Calculated properties

Crystal; Space group; Method; Shallow-donor binding energy in the hydrogenic effective-mass approximation [meV]; Effective donor Bohr radius aD [Å]; Effective static dielectric constant seen by a point charge
monoclinic O₆Pb₂SbY; C2; r²SCAN; 2.1; 53.0; 66.9